Calculated properties

At the HSE06 ΔSCF level, a Ga atom (bonded to 4 O at 1.88 to 2.13 Å and 1 N at 1.95 Å; bonded to the added N; 1.1 Å into the amorphous InGaZnO4 from the interface) at an O vacancy with added N (charge 0; spin moment 1 μB; 0.6 Å into the amorphous InGaZnO4 from the interface) in a stack of all-amorphous Al2O3-on-InGaZnO4 stack (remark: atoms' shifts narrowly missed their lab check; one small model of the interface; the mean of any spin-split line) shows a ΔBE (Ga 2p, same atom, with defect minus without) of -0.27 eV.

According to ωB97M-V/SMD//B3LYP-D4, the third transition state in the aqueous cleavage of the Si-O bond of SiF3-OPO(OH)2 (a cluster model of phosphosilicate glass) by acid hydrolysis with H3O⁺ (3 further explicit waters, etchant at 1 mol/L, associative path; at this point: Si-O breaks and H transfer) has a Si–O(leaving group) Wiberg bond index of 0.23, an IAO charge on the central Si atom of 2.08 e and an IAO partial charge of the leaving oxygen atom of -0.96 e.

At the PBEsol at r²SCAN's lattice level, a silicon self-interstitial in beta-Si3N4 (charge +3, Cs symmetry, local vibrational mode: the highest of 2 found about its light atoms, mostly of atoms other than the defect's Si, in a phonon gap) (remark: its lab check passed, but had no case like this; further local modes may be missing; may lie within the host's longitudinal optical band) shows a harmonic vibrational wavenumber of 772 cm⁻¹.

At the r2SCAN level, the nitrogen interstitial in Dy2O3 [Ia-3] (remark: the spin is unsure; a lower state may be missing; 4f moments left out) shows a no. of unpaired e⁻ (charge +3) of 0.0, a no. of unpaired e⁻ (charge +2) of 1, a no. of unpaired e⁻ (charge 0) of 1, a no. of unpaired e⁻ (charge -1) of 0.0, a N site-projected magnetic moment inside the PAW augmentation sphere, defect charge +2 of 0.45 μB and a N site-projected magnetic moment inside the PAW augmentation sphere, defect charge 0 of 0.41 μB.

At the TASK on r²SCAN geometries level, As-doped Si3Ge (P-4m2, 1.56% of Ge sites substituted, 1.9×10²⁰ cm⁻³) (ordered alloy, periodically repeated neutral dopants, lattice constants fixed at the undoped r2SCAN values, no SOC) (remark: not checked against measurements) shows a Fermi velocity relative to that of the undoped band, corrected for supercell zone folding of 1, a fraction of spectral weight remaining in the unfolded band at the Fermi surface (FS) of 89 %, an As contribution to the band at the Fermi level of 2.7 % and a band weight on replaced host atom (undoped, at FS) of 0.6 %.

At the transition-state theory on ωB97M-V//r²SCAN+rVV10 level, tricarbonyl(trimethylenemethane)ruthenium adsorbed on Si(100)-2×1:H, with a single H on every dimer atom (surface cell area 1.18 nm²) (remark: not checked against measurements) shows a log10 k_des (k_des in s⁻¹) for desorption of the intact molecule at 150 °C of 12.4.

According to HSE06, Ta- and N-doped o-ZrO2 (Pca2₁), Ta on 6.25% of cation sites and N on 3.12% of anion sites (at zero stress, single quasirandom Zr30Ta2O62N2 supercell without domain walls, tensor axes: 1 long axis, 3 along P (P = 0 in fluorite)) (remark: not checked against measurements) has an elastic constant C11 of 345 GPa, an elastic constant C22 of 406 GPa, an elastic constant C33 of 405 GPa, an elastic constant C23 of 132 GPa, an elastic constant C13 of 97 GPa and an elastic constant C12 of 129 GPa.

According to r²SCAN+rVV10, a C atom (bonded to O and Ru of the surface) of reacted CF (split into CO (with O from the slab, on Ru) and F (on Ru)) on O-precovered Ru(0001) (0.25 ML, hcp sites, 2×2) (at a coverage of 0.99/nm²) (remark: other products may be lower) has a carbon–oxygen bond distance to the surface of 1.15 angstrom, a carbon–ruthenium bond distance to the surface of 1.89 angstrom and a height h above the top non-H atom of the adsorbate-free slab of 0.8 angstrom.

At the r²SCAN+rVV10 level, SnMe(NMe2)3 adsorbed on α-cristobalite SiO2(101) with 4.9 single silanols per nm² (coverage 0.61 per nm², intact) shows a shortest H-bond distance r(H···N), surface O-H donor of 1.64 angstrom, a maximum adsorption-induced Sn–N bond length change of 0.033 angstrom, a maximum adsorption-induced C–N bond length change of 0.021 angstrom and a maximum adsorption-induced Sn–C bond length change of 0.012 angstrom.

At the PBE0-D3(BJ)//ωB97X-D3(BJ) level, the gas-phase dissociative ionization e⁻ + ReO2Br → ReO2 + Br⁺ + 2 e⁻ (remark: not checked against measurements) shows a 0 K thermochemical threshold energy of 15.82 eV.

At the r2SCAN level, a substrate-free layer, 1.47 nm thick, parallel to the (110) plane of RhAl [Pm-3m] (7 atomic layers thick, [001] transport direction, T = 300 K) (remark: not checked against measurements) shows a ballistic electrical conductance per unit width with a rigid -0.2 eV shift of the Fermi level of 10.4 G₀/nm, a ballistic electrical conductance per unit width with a rigid -0.1 eV shift of the Fermi level of 10.8 G₀/nm, a ballistic electrical conductance per unit width with a rigid +0.1 eV shift of the Fermi level of 11.0 G₀/nm and a ballistic electrical conductance per unit width with a rigid +0.2 eV shift of the Fermi level of 10.9 G₀/nm.

According to ωB97M-V//ωB97X-D3(BJ), the gas-phase ion-pair dissociation e⁻ + TiCl2(OH)2 → TiCl(OH)2⁺ + Cl⁻ + e⁻ (remark: not checked against measurements) has a 0 K thermochemical threshold energy of 8.38 eV.

At the RPBE at r²SCAN's lattice level, the hydrogen-vacancy pair (H_i–Vac_O) in ordered Hf0.5Zr0.5O2 [Pc] (C1-symmetry defect of charge -2 at a 3-fold coordinated oxygen site, polar orthorhombic structure with alternating (001) layers of hafnium and zirconium) shows a defect bond length d_H-Zr (shortest) of 1.982 angstrom.

According to RPBE, an indium atom occupying a cobalt lattice site in CaF2-type CoSi2 (remark: not checked against measurements) has a V_rel of 20.2 Å^3, a slope of the defect formation energy versus biaxial strain in the (001) plane (tensile positive) of -161 meV/% and a strain derivative of the defect formation energy under uniaxial tension along [100] of -50 meV/%.

According to r²SCAN-D4//ωB97X-D3(BJ), gaseous YI3 (name: yttrium triiodide) (remark: not checked against measurements; probably a little low, as the bonds to iodine come out too short) has a vertical EA of 1.72 eV and an anion vertical detachment energy of 1.91 eV.

According to r2SCAN, the metal atom (of those within 4 Å) whose 1s level changes most at interstitial H (charge +1) in InGaZnO4 in a low-density amorphous state at 5.53 g/cm³ (remark: such values missed their lab check; a learned potential made the glass; some sites include a lasting rearrangement of the glass) has a mean absolute ⁷¹Ga quadrupolar coupling constant C_Q over 10 sites where that atom is Ga of 19.4 MHz, a lowest absolute value of e²qQ/h (C_Q) for ⁷¹Ga among 10 such sites occupied by gallium of 8.9 MHz, a largest absolute ⁷¹Ga NQCC (C_Q) across 10 sites where that atom is Ga of 29.0 MHz and a 1σ width of the distribution of ⁷¹Ga quadrupolar coupling magnitudes C_Q over 10 sites where that atom is gallium of 5.2 MHz.

At the r2SCAN level, InGaZnO4 (R3m) with Si on 6.25% of the Ga sites (7.7×10²⁰ cm⁻³) (crystal with Ga and Zn in separate layers, periodic array of neutral dopants, at the undoped r2SCAN lattice, no spin-orbit coupling) (remark: the same calculation in HSE06 missed its lab check) shows a computed doping-induced change in the separation of the host-like conduction and valence band edges of -0.002 eV.

At the ωB97M-V//r²SCAN+rVV10 level, the etch reaction 1/2 Y2O3(s) + 3 HCOOH(g) → Y(HCOO)3(g) + 1.5 H2O(g) of solid Y2O3 [Ia-3] (remark: only r2SCAN+rVV10 has a lab check's verdict) shows an energy of the overall reaction per atom removed of 0.55 eV.

According to r²SCAN+rVV10, tetragonal (P42/nmc) Hf0.5Zr0.5O2 with Y on 6.25% of the cation sites and compensating vacancies on 1.56% of the O sites (stress-free, one quasi-random Hf15Zr15Y2O63 cell) has an average effective coordination number of O of 3.4 and a mean O bond length of 2.159 angstrom.

At the r2SCAN level, the fluorine interstitial in NiAl [Pm-3m] (1 bar F2 atmosphere, in the absence of compound formation) (remark: not checked against measurements) shows a common logarithm of the equilibrium F-to-host atom ratio in solid solution at 100 °C of -5.4, a common logarithm of the equilibrium F-to-host atom ratio in solid solution at 400 °C of -4.6 and a common logarithm of the equilibrium F-to-host atom ratio in solid solution at 800 °C of -4.1.

At the PBE0-D3(BJ) level, the gas-phase reaction SiMe3(OtBu) → SiMe3(OH) + Me2C=CH2 (remark: not checked against measurements) shows a ΔH^‡(298 K), single step of 231.3 kJ mol⁻¹ and a one-step activation entropy at 298 K and 1 bar of 16 J/(mol K).

At the PBE0-D3(BJ)//ωB97X-D3(BJ) level, the gas-phase dissociative electron attachment e⁻ + HNMe2 → NHMe + CH3⁻ (parent molecule: dimethylamine) (remark: not checked against measurements) shows a 0 K thermochemical threshold energy of 3.40 eV.

At the r²SCAN+rVV10 level, H2O adsorbed on hydroxylated wurtzite ZnO(0001), with 5.6 bridging OH per nm² (coverage 0.92 per nm², intact) (remark: the slab has an unscreened polarization field; a bond of the surface opens) shows a net Bader charge of the adsorbate of 0.00 e and a vacuum energy level shift on adsorption of 0.95 eV.

According to PBE0-D3(BJ)/SMD//B3LYP-D4 with 12 explicit outer waters, the ligand substitution reaction [In(H2O)6]³⁺ + C2H3N3 → [In(C2H3N3)(H2O)5]³⁺ + H2O in water (ligand, in any protonation state: 1,2,3-triazole) (remark: the same calculation in ωB97M-V/SMD missed its lab check; the method's mean absolute error on like measurements is 2.2 log units) has a log10 of the stability constant at 25 °C of 3.2.